DFT results

## aluminum telluride AlTe [P6_3/mmc]
r2SCAN+rVV10 results
Pugh ratio (K/G): 1.61
longitudinal sound velocity: 3.36 km s⁻¹
transverse acoustic velocity: 1.96 km s⁻¹
Debye-averaged speed of sound: 2.17 km s⁻¹
Debye temperature (Θ_D): 205 K
minimum lattice thermal conductivity: 0.41 W m⁻¹ K⁻¹

## LiLa2HO3 [Immm]
r2SCAN results
Pugh ratio (K/G): 1.67
longitudinal sound velocity: 6.12 km s⁻¹
transverse acoustic velocity: 3.53 km s⁻¹
Debye-averaged speed of sound: 3.92 km s⁻¹
Debye temperature (Θ_D): 504 K
minimum lattice thermal conductivity: 1.4 W m⁻¹ K⁻¹

## LaRhPdSn intermetallic [P-3m1]
r2SCAN results
remark: metallic, and in good metals electrons carry most of the heat
Pugh ratio (K/G): 2.63
longitudinal sound velocity: 3.75 km s⁻¹
transverse acoustic velocity: 1.88 km s⁻¹
Debye-averaged speed of sound: 2.11 km s⁻¹
Debye temperature (Θ_D): 225 K
minimum lattice thermal conductivity: 0.54 W m⁻¹ K⁻¹

## TaPd9In2 intermetallic [P4/mmm]
r2SCAN results
remark: metallic, and in good metals electrons carry most of the heat
Pugh ratio (K/G): 2.47
longitudinal sound velocity: 4.74 km s⁻¹
transverse acoustic velocity: 2.43 km s⁻¹
Debye-averaged speed of sound: 2.72 km s⁻¹
Debye temperature (Θ_D): 324 K
minimum lattice thermal conductivity: 0.85 W m⁻¹ K⁻¹

## TmPtAs [P63/mmc]
r2SCAN results
remark: metallic, and in good metals electrons carry most of the heat
Pugh ratio (K/G): 2.71
longitudinal sound velocity: 3.91 km s⁻¹
transverse acoustic velocity: 1.94 km s⁻¹
Debye-averaged speed of sound: 2.18 km s⁻¹
Debye temperature (Θ_D): 241 K
minimum lattice thermal conductivity: 0.60 W m⁻¹ K⁻¹

## YScO2S [P2_1/m]
r2SCAN results
Pugh ratio (K/G): 1.90
longitudinal sound velocity: 5.95 km s⁻¹
transverse acoustic velocity: 3.31 km s⁻¹
Debye-averaged speed of sound: 3.68 km s⁻¹
Debye temperature (Θ_D): 429 K
minimum lattice thermal conductivity: 1.1 W m⁻¹ K⁻¹

## C12H18NiO4 [P-1]
r2SCAN+rVV10 results
Pugh ratio (K/G): 1.92
longitudinal sound velocity: 3.70 km s⁻¹
transverse acoustic velocity: 2.05 km s⁻¹
Debye-averaged speed of sound: 2.29 km s⁻¹
Debye temperature (Θ_D): 336 K
minimum lattice thermal conductivity: 1.1 W m⁻¹ K⁻¹

## CaP4O11 [P2_1/c]
r2SCAN results
Pugh ratio (K/G): 1.41
longitudinal sound velocity: 5.08 km s⁻¹
transverse acoustic velocity: 3.07 km s⁻¹
Debye-averaged speed of sound: 3.39 km s⁻¹
Debye temperature (Θ_D): 408 K
minimum lattice thermal conductivity: 1.0 W m⁻¹ K⁻¹

## La2PdInO6 [P21/c]
r2SCAN results
Pugh ratio (K/G): 2.94
longitudinal sound velocity: 5.59 km s⁻¹
transverse acoustic velocity: 2.70 km s⁻¹
Debye-averaged speed of sound: 3.04 km s⁻¹
Debye temperature (Θ_D): 379 K
minimum lattice thermal conductivity: 1.1 W m⁻¹ K⁻¹

## BaCa(HPO4)2 [P2_1/c]
r2SCAN results
Pugh ratio (K/G): 2.02
longitudinal sound velocity: 5.42 km s⁻¹
transverse acoustic velocity: 2.96 km s⁻¹
Debye-averaged speed of sound: 3.30 km s⁻¹
Debye temperature (Θ_D): 429 K
minimum lattice thermal conductivity: 1.2 W m⁻¹ K⁻¹

## Sm2CuAs3O [Pnma]
r2SCAN results
remark: metallic, and in good metals electrons carry most of the heat
Pugh ratio (K/G): 1.98
longitudinal sound velocity: 4.56 km s⁻¹
transverse acoustic velocity: 2.51 km s⁻¹
Debye-averaged speed of sound: 2.79 km s⁻¹
Debye temperature (Θ_D): 309 K
minimum lattice thermal conductivity: 0.73 W m⁻¹ K⁻¹

## HfCr2Pt9 [P4/mmm]
r2SCAN results
remark: metallic, and in good metals electrons carry most of the heat
Pugh ratio (K/G): 2.55
longitudinal sound velocity: 4.44 km s⁻¹
transverse acoustic velocity: 2.25 km s⁻¹
Debye-averaged speed of sound: 2.53 km s⁻¹
Debye temperature (Θ_D): 303 K
minimum lattice thermal conductivity: 0.81 W m⁻¹ K⁻¹

## Ti3SiN4 [Pm-3m]
r2SCAN results
remark: metallic, and in good metals electrons carry most of the heat
Pugh ratio (K/G): 1.97
longitudinal sound velocity: 9.12 km s⁻¹
transverse acoustic velocity: 5.02 km s⁻¹
Debye-averaged speed of sound: 5.59 km s⁻¹
Debye temperature (Θ_D): 788 K
minimum lattice thermal conductivity: 2.4 W m⁻¹ K⁻¹

## Li4Ca(BO3)2 [Pnnm]
r2SCAN results
Pugh ratio (K/G): 2.25
longitudinal sound velocity: 7.58 km s⁻¹
transverse acoustic velocity: 4.01 km s⁻¹
Debye-averaged speed of sound: 4.48 km s⁻¹
Debye temperature (Θ_D): 622 K
minimum lattice thermal conductivity: 1.9 W m⁻¹ K⁻¹

## Ni21Si2B6 [Fm-3m]
r2SCAN results
remark: metallic, and in good metals electrons carry most of the heat
Pugh ratio (K/G): 2.87
longitudinal sound velocity: 6.69 km s⁻¹
transverse acoustic velocity: 3.26 km s⁻¹
Debye-averaged speed of sound: 3.67 km s⁻¹
Debye temperature (Θ_D): 516 K
minimum lattice thermal conductivity: 1.6 W m⁻¹ K⁻¹

## ScWMn4 intermetallic [F-43m]
r2SCAN results
remark: metallic, and in good metals electrons carry most of the heat
Pugh ratio (K/G): 1.26
longitudinal sound velocity: 4.77 km s⁻¹
transverse acoustic velocity: 2.96 km s⁻¹
Debye-averaged speed of sound: 3.26 km s⁻¹
Debye temperature (Θ_D): 396 K
minimum lattice thermal conductivity: 0.99 W m⁻¹ K⁻¹